r2SCAN+rVV10 predicts that C11H17NO3S in P-1 has an electron mass (at 7° from [1−10]) of 15 m_e, an electron mass (at 18° from the normal to the ab plane) of 31 m_e and an electron mass (at 18° from [110]) of 36 m_e.

r²SCAN gives La2Rh4BiSb3 in P-4m2 an electrons per atom (filled shells, Bi 6s) of 1.7, a band centre from the Fermi level (filled shells, Bi 6s) of -11.64 eV, an electrons per atom (filled shells, Bi 6p) of 3.1, a band centre from the Fermi level (filled shells, Bi 6p) of -3.84 eV, an electrons per atom (filled shells, Sb 5s) of 1.5 and a band centre from the Fermi level (filled shells, Sb 5s) of -10.16 eV.

r²SCAN predicts that CaAcAl3O7 in P2_1 has an elastic constant (C46) of 3.9 GPa.

r2SCAN+rVV10 gives Sr2LaSe3 in P-3m1 a nearest neighbours (La–Se) of 3.07 Å and a nearest neighbours (Sr–Se) of 3.09 Å.

r²SCAN predicts that La2MnNiGe4 in Amm2 has an elastic constant (C44) of 52.8 GPa, an elastic constant (C55) of 51.8 GPa and an elastic constant (C66) of 33.2 GPa.

r2SCAN+rVV10 predicts that La4GaBiO in Cmcm has a mean Bader basin volume (La) of 26.4 Å³, a mean Bader basin volume (Ga) of 38.8 Å³, a mean Bader basin volume (Bi) of 44.7 Å³ and a mean Bader basin volume (O) of 12.8 Å³.

HSE06 gives C13H11NO in P-1 a theoretical band gap of 4.1 eV.

r²SCAN predicts that Y4IrCu3 in Pmm2 has a shear modulus of 25.2 GPa, a Young's modulus of 68.5 GPa, a Poisson ratio of 0.36, a density of 7.12 g/cm³, a hydrostatic bulk modulus of 79.7 GPa and a universal anisotropy index of 0.32.

r²SCAN predicts that Ti2NiPdGe2 in Pm has a mean Bader charge (Ti) of 1.49 e, a mean Bader charge (Ni) of -0.92 e, a mean Bader charge (Pd) of -1.23 e and a mean Bader charge (Ge) of -0.41 e.

r²SCAN predicts that Sr2Pd4SnSi3 in P-4m2 has a reflectance (450 nm) of 53 %, a reflectance (550 nm) of 67 %, a reflectance (633 nm) of 69 % and a reflectance (650 nm) of 70 %.

r²SCAN gives NbFePt3 in C2/c a site moments (Nb) of -0.21 μB and a site moments (Fe) of 3.18 μB.

r2SCAN+rVV10 gives Rb2InBr3 in C2/c a field gradient Vzz (Rb) of -1.59 ×10²¹ V/m², a field gradient's asymmetry (Rb) of 0.90, a quadrupole coupling size (Rb) of 5.12 MHz, a highest NQR line (Rb) of 2.88 MHz, a field gradient Vzz (In) of -6.74 ×10²¹ V/m² and a field gradient's asymmetry (In) of 0.04.